## amorphous InGaZnO_x (In/Ga/Zn molar ratio 1/3/2), O atom (bonded to 1 In and 2 Ga; 2.56 Å from the defect) at interstitial H (charge -1; as H on metal; nearest metals Zn at 1.6 Å, Ga at 2.2 Å, Zn at 2.7 Å, Ga at 2.9 Å and In at 3.0 Å)
LAK on r2SCAN geometries results
remark: such values missed their lab check; a learned potential made the glass; usually not the lowest form at this charge
quadrupole coupling C_Q of ¹⁷O: 4.89 MHz

## amorphous InGaZnO<sub>4</sub>, O atom (bonded to 1 In, 1 Ga and 1 Zn; 2.95 Å from the defect) at an O vacancy holding one H (charge +1; as H on metal; the missing O was bonded to 1 In, 1 Ga and 2 Zn; nearest metals Ga at 1.9 Å, Zn at 2.3 Å, Zn at 2.4 Å, In at 2.5 Å and Zn at 3.2 Å)
LAK on r2SCAN geometries results
remark: such values missed their lab check; a learned potential made the glass
quadrupole coupling C_Q of ¹⁷O: 5.13 MHz

## gallium zinc oxide (amorphous, 5 Ga per 1 Zn), O atom (bonded to 3 Ga; 3.38 Å from the defect) at interstitial H (charge +1; as a hydroxyl; nearest metals Ga at 2.4 Å, Zn at 2.4 Å, Ga at 2.6 Å, Ga at 3.1 Å and Ga at 3.2 Å)
LAK on r2SCAN geometries results
remark: such values missed their lab check; a learned potential made the glass
quadrupole coupling C_Q of ¹⁷O: 5.27 MHz

## amorphous InGaZnO_x (In/Ga/Zn molar ratio 5/1/3), O atom (bonded to 3 In and 1 Zn; 2.41 Å from the defect) at interstitial H (charge -1; as H on metal; nearest metals In at 1.9 Å, In at 1.9 Å, In at 2.5 Å, In at 2.8 Å and Zn at 3.3 Å)
LAK on r2SCAN geometries results
remark: such values missed their lab check; a learned potential made the glass; usually not the lowest form at this charge
quadrupole coupling C_Q of ¹⁷O: 2.95 MHz

## amorphous InGaZnO_x (In/Ga/Zn molar ratio 4/2/3), O atom (bonded to 2 In and 2 Zn; to 2 In and 1 Zn without the defect; 3.08 Å from the defect) at interstitial H (charge -1; as H on metal; nearest metals In at 2.0 Å, In at 2.0 Å, In at 2.3 Å, Zn at 3.0 Å and Zn at 3.0 Å)
r2SCAN results
remark: such values missed their lab check; a learned potential made the glass; usually not the lowest form at this charge; includes a lasting rearrangement of the glass
quadrupole coupling C_Q of ¹⁷O: 2.95 MHz
field-gradient asymmetry η: 0.17

## amorphous In-Ga-Zn oxide (In:Ga:Zn = 1:1:2), O atom (bonded to 2 In and 2 Zn; 3.19 Å from the defect) at an O vacancy holding one H (charge -1; as H on metal; the missing O was bonded to 2 In and 2 Zn; nearest metals In at 1.7 Å, Zn at 1.9 Å, Zn at 2.0 Å, Zn at 2.6 Å and Zn at 3.3 Å)
LAK on r2SCAN geometries results
remark: such values missed their lab check; a learned potential made the glass; it may ionize in a larger cell; metals trap two of the electrons, and in HSE06 such forms are almost never as stable as charge +1; includes a lasting rearrangement of the glass
quadrupole coupling C_Q of ¹⁷O: -1.92 MHz

## amorphous InGaZnO_x (In/Ga/Zn molar ratio 10/1/1), O atom (bonded to 4 In; 2.96 Å from the defect) (the lower in coupling of 2 such) at an O vacancy (charge 0; the missing O was bonded to 3 In; nearest metals In at 1.7 Å, In at 2.1 Å, In at 2.1 Å, In at 3.1 Å and In at 3.6 Å)
HSE06 on r2SCAN geometries results
remark: such values missed their lab check; a learned potential made the glass; the sign means little, as η is near 1
quadrupole coupling C_Q of ¹⁷O: -1.50 MHz

## indium zinc oxide (amorphous, 1 In per 1 Zn), O atom (bonded to 1 In and 3 Zn; 2.95 Å from the defect) at an O vacancy (charge 0; the missing O was bonded to 1 In and 3 Zn; nearest metals In at 1.7 Å, Zn at 1.7 Å, Zn at 1.7 Å, Zn at 2.6 Å and Zn at 3.3 Å)
HSE06 on r2SCAN geometries results
remark: such values missed their lab check; a learned potential made the glass; the sign means little, as η is near 1
quadrupole coupling C_Q of ¹⁷O: 3.14 MHz

## amorphous InGaZnO_x (In/Ga/Zn molar ratio 5/1/6), O atom (bonded to 1 In and 2 Zn at 1.91 to 2.04 Å), defect-free, melt-quenched sample 3
HSE06 on r2SCAN geometries results
remark: such values missed their lab check; a learned potential made the glass
quadrupole coupling C_Q of ¹⁷O: 4.54 MHz

## amorphous InGaZnO_x (In/Ga/Zn molar ratio 2/1/1), O atom (bonded to 1 In and 2 Ga; 2.95 Å from the defect) at an O vacancy holding one H (charge +1; as H on metal; the missing O was bonded to 1 In, 1 Ga and 1 Zn; nearest metals Ga at 1.7 Å, Zn at 2.1 Å, In at 2.1 Å, In at 3.6 Å and In at 3.8 Å)
r2SCAN results
remark: such values missed their lab check; a learned potential made the glass
quadrupole coupling C_Q of ¹⁷O: 4.72 MHz
field-gradient asymmetry η: 0.60

## amorphous InGaZnO_x (In/Ga/Zn molar ratio 2/2/1), O atom (bonded to 1 In and 2 Ga; 2.79 Å from the defect) at interstitial H (charge +1; as a hydroxyl; nearest metals In at 2.3 Å, Ga at 2.6 Å, In at 2.6 Å, In at 2.7 Å and Ga at 2.9 Å)
LAK on r2SCAN geometries results
remark: such values missed their lab check; a learned potential made the glass
quadrupole coupling C_Q of ¹⁷O: 4.87 MHz

## indium zinc oxide (amorphous, 5 In per 1 Zn), O atom (bonded to 3 In; to 4 In without the defect; 1.68 Å from the defect) at interstitial H (charge +1; as a hydroxyl; nearest metals In at 2.5 Å, In at 2.6 Å, In at 2.7 Å, In at 2.9 Å and In at 3.0 Å)
r2SCAN results
remark: such values missed their lab check; a learned potential made the glass
quadrupole coupling C_Q of ¹⁷O: 2.75 MHz
field-gradient asymmetry η: 0.81

## indium gallium oxide (amorphous, 2 In per 1 Ga), O atom (bonded to 1 In and 2 Ga; 3.54 Å from the defect) at interstitial H (charge -1; as a hydroxyl; nearest metals Ga at 2.4 Å, In at 2.5 Å, Ga at 2.6 Å, In at 2.6 Å and In at 2.7 Å)
HSE06 on r2SCAN geometries results
remark: such values missed their lab check; a learned potential made the glass; metals trap two of the electrons, and in HSE06 such forms are almost never as stable as charge +1
quadrupole coupling C_Q of ¹⁷O: -4.17 MHz

## amorphous InGaZnO_x (In/Ga/Zn molar ratio 3/1/1), O atom (bonded to 2 In and 1 Zn; 3.55 Å from the defect) at an O vacancy (charge +2; the missing O was bonded to 2 In and 1 Zn; nearest metals In at 2.6 Å, In at 2.6 Å, Zn at 2.9 Å, Ga at 3.1 Å and In at 3.5 Å)
LAK on r2SCAN geometries results
remark: such values missed their lab check; a learned potential made the glass; includes a lasting rearrangement of the glass
quadrupole coupling C_Q of ¹⁷O: 4.71 MHz

## amorphous InGaZnO_x (In/Ga/Zn molar ratio 1/3/6), O atom (bonded to 1 Ga and 3 Zn; 3.36 Å from the defect) at an O vacancy holding one H (charge -1; as H on metal; the missing O was bonded to 2 Ga and 2 Zn; nearest metals Ga at 1.3 Å, Zn at 1.8 Å, Zn at 2.0 Å, Zn at 3.1 Å and Ga at 3.6 Å)
HSE06 on r2SCAN geometries results
remark: such values missed their lab check; a learned potential made the glass; metals trap two of the electrons, and in HSE06 such forms are almost never as stable as charge +1; includes a lasting rearrangement of the glass
quadrupole coupling C_Q of ¹⁷O: 2.50 MHz

## amorphous InGaZnO_x (In/Ga/Zn molar ratio 2/1/2), O atom (bonded to 2 In and 2 Zn; 3.81 Å from the defect) at interstitial H (charge -1; as a hydroxyl; nearest metals Ga at 2.3 Å, In at 2.4 Å, Zn at 2.7 Å, In at 2.7 Å and Zn at 2.8 Å)
r2SCAN results
remark: such values missed their lab check; a learned potential made the glass; it may ionize in a larger cell; metals trap two of the electrons, and in HSE06 such forms are almost never as stable as charge +1
quadrupole coupling C_Q of ¹⁷O: 3.14 MHz
field-gradient asymmetry η: 0.58

## gallium zinc oxide (amorphous, 1 Ga per 5 Zn), O atom (bonded to 4 Zn; 2.98 Å from the defect) at an O vacancy (charge +2; the missing O was bonded to 4 Zn; nearest metals Zn at 2.1 Å, Zn at 2.3 Å, Zn at 2.3 Å, Zn at 2.4 Å and Zn at 2.9 Å)
r2SCAN results
remark: such values missed their lab check; a learned potential made the glass
quadrupole coupling C_Q of ¹⁷O: -1.72 MHz
field-gradient asymmetry η: 0.87

## amorphous Ga2O3, O atom (bonded to 3 Ga; 2.25 Å from the defect) at interstitial H (charge +1; as a hydroxyl; nearest metals Ga at 2.3 Å, Ga at 2.3 Å, Ga at 2.8 Å, Ga at 2.8 Å and Ga at 3.2 Å)
LAK on r2SCAN geometries results
remark: such values missed their lab check; a learned potential made the glass
quadrupole coupling C_Q of ¹⁷O: 6.17 MHz

## amorphous In-Ga-Zn oxide (In:Ga:Zn = 3:2:1), O atom (of a hydroxyl; neighbours Ga at 1.91 Å (which has 5 O), In at 2.24 Å (6 O); H at 0.967 Å; 0.97 Å from the defect) at an O vacancy holding two H (charge +2; as one H on metal and a hydroxyl; the missing O was bonded to 2 In and 1 Zn; nearest metals In at 1.9 Å, Zn at 2.3 Å, In at 2.6 Å, Ga at 2.9 Å and Ga at 3.3 Å)
r2SCAN results
remark: such values missed their lab check; a learned potential made the glass
quadrupole coupling C_Q of ¹⁷O: -7.61 MHz
field-gradient asymmetry η: 0.77